First-principles data

The complex formed by a carbon dopant on an oxygen site and a lanthanum dopant on a hafnium site (CO–LaHf) in m-hafnium oxide (ground-state structure at each charge state q) was studied in HSE06 (remark: not checked against measurements), where its Ω_rel for q = -2 with EF at the valence-band maximum equals 20.6 Å3 and its V_rel (q = -2, EF = CBM) equals 20.5 Å3. an N vacancy near the interface of Si3N4 on Si(111) (3.2 Å into the amorphous Si3N4 from interface 1, at a site bonded to 3 Si) was studied in HSE06 (remark: one site in one model; this method missed its lab check), where its Fermi contact coupling of 29Si at the atom carrying the most spin, charge state 0 equals -747.6 MHz. Within optB88-vdW//rev-vdW-DF2, the formation of Ta(CH₃)(NH)Cl₂* and CH₄* from Ta(CH₃)₂(NH)Cl₂* and H* on the nitrogen-terminated (101̄1) facet of ε-TaN (remark: the same calculation in rev-vdW-DF2 missed its lab check; a lower path, on which other bonds change too, may exist; the barrier may be far too high, as the path may not begin at the reactant's lowest pose) is found to have an E_act vs. separately adsorbed reactants of 2.14 eV. A surface Si atom (bonded to H and 3 Si; 0.8 Å below the adsorbate-free surface's top heavy atom) beside reacted Br2 (split into 2 × Br (on Si)) on H–Si(111) (one Si–H bond per top-layer atom) (θ = 0.87 nm⁻²) was studied in r2SCAN ΔSCF on r2SCAN+rVV10 geometries (remark: its lab check passed, but had no case like this; other products may be lower), where its Si 2p3/2 core-level binding energy (CLBE, from the surface's pre-adsorption vacuum level, aligned to one measured peak) equals 103.98 eV, its Si 2p3/2 BE shift from the substrate signal equals -0.01 eV, its ΔBE_initial(Si 2p3/2) vs. substrate peak equals -0.19 eV and its final-state contribution to the Si 2p3/2 core-level shift relative to the substrate peak equals 0.18 eV. The reaction Cl(g) → Cl(surface) on clean Rh(111) surface after uptake of 5.4 Cl atoms/nm² (0.75 nm² surface cell) was studied in rev-vdW-DF2//r2SCAN+rVV10 (remark: r2SCAN+rVV10 missed its lab check; r2SCAN+rVV10's magnetism here may be an artefact), where its mean reaction energy between zero coverage and this coverage equals -3.52 eV. N on O's site in α-quartz GeO2 [P3121] (net spin 1 μB at charge +2 and 2 μB at charge +1, in a metastable form at charge +1) was studied in DD-r2SCAN (remark: it has rearranged away from the named sites; the same atoms are lower as another defect; such values missed their lab check), where its Eem^vert (e⁻ capture, initial q = +2) equals 1.76 eV, its vertical absorption energy for exciting an electron from the defect at charge +1 to the conduction band equals 6.12 eV, its vertical PL energy, valence band hole captured by the defect at q = +1 equals 1.70 eV and its E_opt (vertical), hole photoionization to the valence band from charge +2 equals 6.06 eV. gaseous Ga(MeCp)Me (name: methyl(methylcyclopentadienyl)gallium) was studied in binary-encounter-Bethe (BEB) theory on G0W0 levels//ωB97X-D3(BJ) (remark: not checked against measurements), where its rate coefficient for ionization by electron impact (Maxwell–Boltzmann distribution, k_BT_e = 2 eV) equals 1.3e-15 m³/s, its rate coefficient for ionization by electron impact (Maxwell–Boltzmann distribution, k_BT_e = 3 eV) equals 7.5e-15 m³/s, its rate coefficient for ionization by electron impact (Maxwell–Boltzmann distribution, k_BT_e = 5 eV) equals 3.8e-14 m³/s and its rate coefficient for ionization by electron impact (Maxwell–Boltzmann distribution, k_BT_e = 10 eV) equals 1.7e-13 m³/s. Within DD-r2SCAN, the complex formed by a cadmium dopant on a gallium site and a phosphorus vacancy (CdGa–VP) in zinc-blende gallium phosphide (ground-state structure at each charge state q) (remark: not checked against measurements) is found to have a P_min (q = 0), lowest principal value of the elastic dipole tensor Pij (P > 0 for expansion) of -9.6 eV, an intermediate principal elastic dipole component, charge 0 (sign convention: positive = expansive) of -3.3 eV and a maximum eigenvalue of the elastic dipole tensor Pij for q = 0 (positive = expansive) of -3.3 eV. Within LAK on r2SCAN geometries, a Ga atom (with a share of the trapped electrons; neighbours O at 1.87, 2.08 and 2.11 Å; nearest metal In at 2.96 Å; 3.32 Å from the defect) at an O vacancy holding one H (charge -1; as H on metal; the missing O was bonded to 3 In and 1 Ga; nearest metals Ga at 1.9 Å, In at 2.4 Å, In at 2.6 Å, In at 2.7 Å and In at 3.1 Å) in amorphous In-Ga oxide (In:Ga = 1:1) (remark: such values missed their lab check; a learned potential made the glass; it may ionize in a larger cell; metals trap two of the electrons, and in HSE06 such forms are almost never as stable as charge +1; includes a lasting rearrangement of the glass) is found to have a ⁷¹Ga quadrupole coupling C_Q (eQV_zz/h) of -31.2 MHz and an electric field gradient asymmetry parameter of 0.68. a Ge vacancy near the interface of pseudomorphic Si on Si0.75Ge0.25(001) (2.1 Å into the Si0.75Ge0.25 from interface 1, at a site bonded to 4 Si, Fermi level at the VBM of Si0.75Ge0.25, against Ge) was studied in r²SCAN (remark: one site in one model; a nearby site is lower; a lower state of another sort isn't counted; not checked against measurements), where its formation energy of the defect with charge q = 0 equals 4.05 eV and its formation energy of the defect with charge q = -1 equals 4.34 eV. solid Os3(CO)10ClH (molecular crystal, space group P-1, 2 formula units per primitive cell) was studied in r2SCAN-D4//rev-vdW-DF2 (remark: the same calculation in rev-vdW-DF2 missed its lab check on differences between like compounds), where its static energy of sublimation ΔE_sub, phonons and molecular vibrations excluded equals 105.3 kJ mol⁻¹, its enthalpy of sublimation at 298 K equals 100.7 kJ mol⁻¹ and its static sublimation energy (D4 dispersion term only) equals 72.7 kJ mol⁻¹. An O atom (neighbours Ga at 1.87 Å (which has 3 O), In at 2.04 Å (5 O), In at 2.27 Å (5 O), Zn at 2.31 Å (4 O); 2.82 Å from the defect) at an O vacancy holding one H (charge 0; as H on metal; the missing O was bonded to 3 In and 1 Zn; nearest metals Zn at 1.8 Å, In at 2.2 Å, In at 2.4 Å, In at 2.6 Å and Zn at 3.0 Å) in amorphous InGaZnO₄ was studied in HSE06 on r2SCAN geometries (remark: a learned potential made the glass; it may ionize in a larger cell; this form is never the stable one in HSE06), where its s-orbital spin population in the atom's PAW sphere equals 0.010 electrons and its atomic p spin population (PAW sphere) equals 0.065 electrons.